Simulation summary

hydroxylated α-Al2O3(1-102), with 4.1 terminal OH and 4.1 bridging OH per nm², Si atom (in C3H9Si; bonded to 3 C, and to O of the surface) of the adsorbed product of the step O-H* + SiMe3(NMe2) → O-SiMe3* + HNMe2, coverage 0.82 per nm²; r2SCAN+rVV10 (remark: the product may have lower forms); bond length Si-C 1.87 Å; bond length Si-O (to the surface) 1.63 Å; height above the adsorbate-free surface's top heavy atom 1.5 Å
adsorbate-free Pt(111), Si atom (in C3H9Si; bonded to 3 C, and to Pt of the surface) of reacted SiMe3Cl (split into C3H9Si (on Pt) and Cl (on Pt)), surface coverage 0.94 nm⁻²; r2SCAN+rVV10 (remark: other products may be lower); bond length Si-C 1.87 Å; bond length Si-Pt (to the surface) 2.35 Å; height above the adsorbate-free surface's top heavy atom 2.6 Å